Calculated properties

hybrid DFT (HSE06) predicts that orthorhombic titanium vanadium oxide TiVO4 in Pmma, orthorhombic (remark: doubtful) has a calculated bandgap energy of 0.6 eV.

SevenNet-l3i5 (machine-learned potential) gives rhombohedral copper platinum fluoride CuPtF6 in R-3, rhombohedral a modulus of rigidity (Hill average) of 15.44 GPa, an E_Hill of 39.64 GPa, a c11 of 43.61 GPa, a c12 of 13.66 GPa, a c13 of 27.30 GPa and a c33 of 67.83 GPa.